Ag diffusion along the Σ5 (310)[001] symmetric tilt grain boundary in fcc Cu by RPBE (remark: the same calculation in r2SCAN missed its lab check) → segregation energy, E_seg, with respect to the most stable bulk site in Cu (negative for attraction) -0.66 eV